Computed values

stannite Cu2HgSe4Sn (space group I-42m) | r²SCAN | calculated band gap Eg 0.00 eV [measured: band gap = 0.17 eV (stannite, 300 K, direct)]
RhPt4Al5 (space group P4/mmm) | HSE | calculated band gap Eg 0.00 eV
CdCuLu (space group P6_3/mmc) | HSE | calculated band gap Eg 0.00 eV
FeGaLa2O6 (space group R-3) | GGA-PBEsol (remark: not the ground state) | calculated band gap Eg 0.30 eV